First-principles data

[r2SCAN] Ta (space group Im-3m, no. 229), tensile axis ∥ [110], all other σij = 0 (remark: past the first instability in r2SCAN): strain energy at 7.5% tensile strain = 52.2 meV per atom
[r2SCAN] NaCl (space group Fm-3m, no. 225), tensile axis ∥ [110], all other σij = 0: strain energy at 1% tensile strain = 0.3 meV per atom, strain energy at 2.5% tensile strain = 1.8 meV per atom, strain energy at 5% tensile strain = 6.5 meV per atom, strain energy at 7.5% tensile strain = 13.8 meV per atom, strain energy at 10% tensile strain = 23.5 meV per atom, strain energy at 12.5% tensile strain = 35.2 meV per atom
[r2SCAN] Re (space group P63/mmc, no. 194), tensile axis ∥ [2-1-10], all other σij = 0 (remark: in r2SCAN the structure is unstable, or nearly so, even before it's strained; the structure may change to another form before the highest stress): strain energy at 15.6% tensile strain = 211.3 meV per atom, strain energy at 16.2% tensile strain = 221.7 meV per atom, strain energy at 17.5% tensile strain = 241.2 meV per atom
[r2SCAN] LiF (space group Fm-3m), in tension along [110], other stresses relaxed (remark: past the first instability in r2SCAN): strain energy at 15% tensile strain = 55.2 meV per atom, strain energy at 17.5% tensile strain = 70.9 meV per atom, strain energy at 20% tensile strain = 87.3 meV per atom, strain energy at 22.5% tensile strain = 104.3 meV per atom, strain energy at 25% tensile strain = 121.5 meV per atom, strain energy at 27.5% tensile strain = 139.0 meV per atom
[r2SCAN] PtAl2 (space group Fm-3m, no. 225), fluorite structure, (111)[-1-12] shear, other stress components relaxed (remark: past the first instability in r2SCAN): E_strain at shear strain γ = 10.5% = 18.2 meV per atom, E_strain at shear strain γ = 11.8% = 22.1 meV per atom, E_strain at shear strain γ = 12.9% = 25.3 meV per atom, E_strain at shear strain γ = 14% = 28.4 meV per atom, E_strain at shear strain γ = 17.5% = 36.5 meV per atom
[r2SCAN] W (space group Im-3m, no. 229), ordered alloy with bismuth at a site fraction x = 1/16 on the tungsten sublattice, W15Bi cell in Pm-3m, no net charge, uniaxial-stress tension in [100], other stress components zero: strain energy at 15% tensile strain = 227.3 meV per atom, strain energy at 17.5% tensile strain = 279.9 meV per atom, strain energy at 20% tensile strain = 329.0 meV per atom
[r2SCAN] TiAl (space group P4/mmm, no. 123), CuAu-type (L1₀), [100] tension under uniaxial stress (remark: run without spin, though a magnetic state lies lower at the highest stress; past the first instability in r2SCAN): strain energy at 15% tensile strain = 137.0 meV per atom, strain energy at 17.5% tensile strain = 176.5 meV per atom
[r2SCAN+rVV10] SnS2 (space group P-3m1, no. 164), 1T, (0001)[2-1-10] shear, other stresses relaxed (remark: the indices depend on the axes' setting, which may be turned 180° about c from the usual one): E_strain at shear strain γ = 1.4% = 0.1 meV per atom, E_strain at shear strain γ = 3.5% = 0.8 meV per atom, E_strain at shear strain γ = 5.2% = 1.7 meV per atom, E_strain at shear strain γ = 6.1% = 2.2 meV per atom, E_strain at shear strain γ = 7% = 2.7 meV per atom, E_strain at shear strain γ = 7.8% = 3.2 meV per atom
[r2SCAN] WC (space group P-6m2, no. 187), WC-type phase, under pure shear stress on (10-10) along [0001]: E_strain at shear strain γ = 1.4% = 2.0 meV per atom, E_strain at shear strain γ = 3.5% = 12.6 meV per atom, E_strain at shear strain γ = 7% = 49.4 meV per atom, E_strain at shear strain γ = 10.5% = 107.6 meV per atom, E_strain at shear strain γ = 12.2% = 142.9 meV per atom, E_strain at shear strain γ = 14% = 180.6 meV per atom
[r2SCAN] GaSb (space group F-43m), in biaxial tension in (111), equal strains in the plane, free along its normal: strain energy at 0.8% biaxial strain = 1.4 meV per atom, strain energy at 2% biaxial strain = 8.5 meV per atom, strain energy at 4% biaxial strain = 32.2 meV per atom, strain energy at 6% biaxial strain = 68.8 meV per atom, strain energy at 8% biaxial strain = 115.6 meV per atom, strain energy at 10% biaxial strain = 170.7 meV per atom
[r2SCAN] NiSi (space group Pnma, no. 62), MnP-type phase, cell edges b < a < c, uniaxial strain ⊥ (010), laterally clamped (remark: past the first instability in r2SCAN): strain energy at 37.5% tensile strain = 738.2 meV per atom
[r2SCAN] Be (space group P63/mmc, no. 194), pure shear stress on the (0001) plane in the [2-1-10] direction: E_strain at shear strain γ = 17.5% = 110.8 meV per atom, E_strain at shear strain γ = 19.2% = 128.1 meV per atom, E_strain at shear strain γ = 21% = 144.5 meV per atom